Simulation summary

According to r²SCAN+rVV10, the band of the antisymmetric C-H stretch of CH3 bonded to N (the higher in wavenumber of 2 such; 6 modes per cell) at the reacting site after the step B-O-H* + Hf(NMe2)4 → B-O-Hf(NMe2)3* + HNMe2 (earlier: BCl3 binds at O-H and loses Cl as HCl, then H2O replaces the grafted group's Cl with OH, releasing HCl (twice)) on hydroxylated α-cristobalite SiO2(101) (single silanols, 4.9 OH/nm²) (supercell cross-section 1.6 nm²) (remark: not checked against measurements; the product may have lower forms) has an infrared intensity per cell for polarization perpendicular to the surface of 34 km/mol.